First-principles data

WSSe (Cm), +1.6% biaxial strain in the (100) plane
functional: PBE+D3(BJ)
remark: doubtful
mean electron effective mass: 0.50 m_e

Na2H8AsPO10 (Pm), pressurized to 6 GPa
functional: DFT (PBEsol)
mean electron effective mass: 0.69 m_e

CuGaC2O6 (R-3)
functional: DFT (PBEsol)
mean electron effective mass: 0.83 m_e

LaScAl2O6 (R32), pressurized to 7.5 GPa
functional: DFT (PBEsol)
mean electron effective mass: 2.01 m_e

Sr2SnTiO6 (P4/mmm)
functional: TPSS
remark: doubtful
mean electron effective mass: 0.67 m_e

Cu4ICl3 (P-43m)
functional: DFT (LDA)
mean electron effective mass: 0.18 m_e

Li2BiAsF12 (P-1), +1% uniaxial strain along [001], other dimensions held
functional: vdW-DF
mean electron effective mass: 2.04 m_e

TlPbBr3 (Pm-3m)
functional: DFT (PBEsol)
remark: doubtful
mean electron effective mass: 0.19 m_e

Pb3Zr2S7 (I4/mmm)
functional: DFT (r2SCAN)
mean electron effective mass: 0.31 m_e

Suzuki phase Na6CdCl8
functional: r²SCAN+D3(BJ)
mean electron effective mass: 0.51 m_e

ordered WS0.5Se1.5 (P3m1), [1-100] axis strained by -1.5%, remaining dimensions unchanged
functional: vdW-DF-C09
remark: doubtful
mean electron effective mass: 0.46 m_e

NiAs-type MgTe (P63/mmc), -1% biaxial strain in the (10-10) plane
functional: DFT (PBEsol)
mean electron effective mass: 0.28 m_e

ordered Cd0.5Hg0.5Br2, freestanding sheet
functional: DFT (PBEsol)
mean electron effective mass: 0.47 m_e

SnHfSiO6 (P2221), ordered, space group P2221, 100% unlike pairs
functional: DFT (PBE)
mean electron effective mass: 0.75 m_e

ordered W0.5Mo0.5S1.25Se0.75 (Pm), +2.4% axial strain in the [100] direction
functional: GFN1-xTB (tight binding)
mean electron effective mass: 0.80 m_e

Mg2CdZn3O6 (Cm), (001)-plane biaxial strain: -0.5%
functional: DFT (PBE)
remark: doubtful: the differences between the cells may be largely numerical noise or rounding
mean electron effective mass: 0.20 m_e

ordered BaZr0.5Ti0.5O3 (Pmm2), -0.75% axial strain in the [001] direction
functional: DFT (r2SCAN)
mean electron effective mass: 1.68 m_e

SiO2 (P1)
functional: DFT (PBEsol)
mean electron effective mass: 0.59 m_e
experiment: SiO2 (amorphous): electron mass = 0.5 m_e (film, tunnelling effective mass, thermally grown thin oxide, Fowler-Nordheim tunnelling)

Mg2ZnO3 (P-3m1), +3% biaxial strain parallel to (0001), zero out-of-plane strain
functional: PBE+D3(BJ)
mean electron effective mass: 0.28 m_e

ordered Bi2S0.5Se2.5, freestanding sheet
functional: DFT (PBE)
mean electron effective mass: 0.12 m_e

Ta2O5 (Cmmm), +1% biaxial strain in the (100) plane
functional: GLLB-SC
remark: doubtful
mean electron effective mass: 0.57 m_e

TiWO5 (I4mm)
functional: LAK
remark: doubtful
mean electron effective mass: 0.43 m_e

LuH3O3 (P63), (11-20)-plane biaxial strain: +1.5%
functional: DFT (PBEsol)
mean electron effective mass: 0.46 m_e

Al2SiO5 (Pnnm)
functional: DFT (PBE)
mean electron effective mass: 0.43 m_e

GaAl2N3 (P3m1)
functional: DFT (LDA)
remark: doubtful
mean electron effective mass: 0.38 m_e

beta-Cu2HgI4 (I-42m), +2.4% uniaxial strain along [110], other dimensions held
functional: GFN1-xTB (tight binding)
mean electron effective mass: 0.26 m_e

Pb3HgTe4 (R3m)
functional: DFT (r2SCAN)
mean electron effective mass: 0.12 m_e

wurtzite MgSe (P63mc)
functional: DFT (r2SCAN)
mean electron effective mass: 0.22 m_e

ZrGeSiO6 (P2)
functional: DFT (PBEsol)
mean electron effective mass: 0.74 m_e

WMoTe4, sheet
functional: DFT (PBE)
mean electron effective mass: 0.42 m_e

TiO2 (P3221)
functional: DFT (PBEsol)
mean electron effective mass: 1.17 m_e
experiment: TiO2 (anatase, I41/amd): electron mass = 1 m_e (smallest effective mass, slightly oxygen-deficient)

ZnSnO3 (C2/m)
functional: DFT (PBEsol)
mean electron effective mass: 0.17 m_e